| Formula | Space group | Method | Hole effective mass m_h* harmonically averaged over directions [mₑ] | Polycrystalline shear modulus in the Voigt-Reuss-Hill approximation [GPa] | Aggregate Young's modulus Y (VRH) [GPa] | Speed of sound (shear waves, polycrystal) [km/s] | Debye temperature derived from elastic moduli [K] |
|---|---|---|---|---|---|---|---|
| SnHf2SiO8 | C2/m | r2SCAN | 1.877 | 122.7 | 313.6 | 3.949 | 586.9 |